Calculated properties

compound; symmetry; method; result
triclinic C11H15N3O7; P-1; r²SCAN+rVV10; "m_e* (DOS) 9.4 mₑ; effective conduction band density of states (300 K) 7.2e+20 per cm³; ΔE to next CB 0.17 eV; hole effective mass 47 mₑ; density of states effective mass of holes 15 mₑ; effective density of states in the valence band at 300 K 1.5e+21 per cm³"
triclinic Np3PaRb2O12; P-1; r²SCAN+U; magnetization M 0.11 μ_B/atom
rhombohedral W3UK2O12; R-3m; r²SCAN+U; "modulus of the U atomic spin moment with SO coupling 1.03 μB; total spin magnetic moment with spin-orbit coupling 1.86 μB per formula unit"
Y5ZnSi2; I4/mcm; DFT-r2SCAN; "V_zz(Zn) -0.68 ×10²¹ V/m²; Zn quadrupolar asymmetry parameter η_Q 0.00; absolute value of the nuclear quadrupole coupling constant of zinc 2.02 MHz; frequency of the uppermost Zn NQR line 0.605 MHz; V_zz(Si) 2.71 ×10²¹ V/m²; Si quadrupolar asymmetry parameter η_Q 0.43"
tetragonal Ir2VTi; P4/mmm; DFT-r2SCAN; "mean Bader charge on titanium atoms 1.55 e; mean Bader charge on vanadium atoms 1.17 e; mean Bader charge on iridium atoms -1.36 e"
Ba2Ag4GaSn3; P-4m2; DFT-r2SCAN; "interband contribution to ε_2 at 3 eV 9.2; interband contribution to ε_2 at 5 eV 5.6"
NbCoGa; P-62m; DFT-r2SCAN; on-site magnetic moment m_Nb 0.05 μB
Pr2NdPmN4; P2/m; DFT-r2SCAN; atomic volume 17.3 Å³ per atom